[r2SCAN+rVV10] orthorhombic Al8O7Cl8 in No. 35: density = 2.89 g/cm³, energy above competing phases = 78 meV/atom, cohesive energy = 5.12 eV/atom
[r²SCAN] Mn2FeAl in Pmma: density = 6.03 g/cm³, energy above competing phases = 45 meV/atom, cohesive energy = 3.82 eV/atom, states at Fermi level = 0.48 per eV per atom
[rev-vdW-DF2] monoclinic Rh9(NH3)2(AsS)9 in No. 4: density = 6.35 g/cm³, energy above competing phases = 29 meV/atom
[r2SCAN+rVV10] monoclinic Sn3O4F4 in No. 14: density = 5.98 g/cm³, energy above competing phases = 23 meV/atom, cohesive energy = 4.56 eV/atom
[r²SCAN] CsHf2N3 in P63/mmc: density = 9.65 g/cm³, energy above competing phases = 3 meV/atom, cohesive energy = 6.10 eV/atom
[r²SCAN] Nb16Co15Ge16 in I-43m: density = 8.13 g/cm³, energy above competing phases = 39 meV/atom, cohesive energy = 5.47 eV/atom, states at Fermi level = 0.31 per eV per atom
[r²SCAN] UTaN3 in Pnma: density = 12.26 g/cm³, energy above competing phases = 21 meV/atom, cohesive energy = 7.04 eV/atom
[r²SCAN] hexagonal intermetallic LaPd6Ga4 in No. 187: density = 9.56 g/cm³, energy above competing phases = -42 meV/atom, cohesive energy = 4.42 eV/atom, states at Fermi level = 0.45 per eV per atom
[r²SCAN] orthorhombic HfV2N3 (hafnium vanadium nitride) in No. 71: density = 8.81 g/cm³, energy above competing phases = 40 meV/atom, cohesive energy = 6.51 eV/atom, states at Fermi level = 0.27 per eV per atom
[r²SCAN] Zr3As in P4/nmm: density = 6.50 g/cm³, energy above competing phases = 303 meV/atom, cohesive energy = 5.52 eV/atom, states at Fermi level = 1.04 per eV per atom
[r²SCAN] cubic ScIn3O6 (scandium indium oxide) in No. 206: density = 6.27 g/cm³, energy above competing phases = 29 meV/atom, cohesive energy = 5.15 eV/atom
[r²SCAN] hexagonal hafnium molybdate in No. 176: density = 3.38 g/cm³, energy above competing phases = 35 meV/atom, cohesive energy = 6.18 eV/atom
[r²SCAN] Pt3IrS4 in Cmmm: density = 10.16 g/cm³, energy above competing phases = 111 meV/atom, cohesive energy = 4.90 eV/atom, states at Fermi level = 0.11 per eV per atom
[r²SCAN] Gd2Ti2O5S2 in I4/mmm: density = 5.54 g/cm³, energy above competing phases = -42 meV/atom, cohesive energy = 6.58 eV/atom
[r²SCAN] ZrSn2O6 in Pbcn: density = 6.48 g/cm³, energy above competing phases = 31 meV/atom, cohesive energy = 5.71 eV/atom
[r2SCAN+rVV10] cubic Lu4C3 (lutetium carbide) in No. 220: density = 11.32 g/cm³, energy above competing phases = -24 meV/atom, cohesive energy = 6.47 eV/atom
[r2SCAN+rVV10] monoclinic Mg2HfSn2Se8 (magnesium hafnium tin selenide) in No. 12: density = 5.64 g/cm³, energy above competing phases = 37 meV/atom, cohesive energy = 3.97 eV/atom
[r²SCAN] L12 Ni3Pd: density = 9.99 g/cm³, cohesive energy = 4.48 eV/atom, states at Fermi level = 1.24 per eV per atom
[r²SCAN] tetragonal intermetallic Ti2TcAl in No. 123: density = 5.92 g/cm³, energy above competing phases = -27 meV/atom, states at Fermi level = 0.35 per eV per atom
[r²SCAN] trigonal BaLaAuZnSi2 in No. 156: density = 6.57 g/cm³, energy above competing phases = 15 meV/atom, cohesive energy = 4.08 eV/atom, states at Fermi level = 0.41 per eV per atom
[r²SCAN] 4H-gallium monoarsenide in No. 186: density = 5.28 g/cm³, energy above competing phases = 5 meV/atom, cohesive energy = 3.30 eV/atom [observed: GaAs (cubic, F-43m): density = 5.318 g/cm³ (300 K); GaAs (zincblende, F-43m): cohesive energy = 3.3 eV per atom]
[r²SCAN] orthorhombic LiCu3Si (lithium copper silicide) in No. 63: density = 6.50 g/cm³, energy above competing phases = 32 meV/atom, cohesive energy = 3.74 eV/atom, states at Fermi level = 0.23 per eV per atom
[r²SCAN] Zn2AlSiPSe4 in C222: density = 4.37 g/cm³, energy above competing phases = 21 meV/atom, cohesive energy = 3.47 eV/atom
[r²SCAN] tetragonal KNa2VO4 (potassium sodium vanadium oxide) in No. 121: density = 2.78 g/cm³, energy above competing phases = 1 meV/atom, cohesive energy = 4.74 eV/atom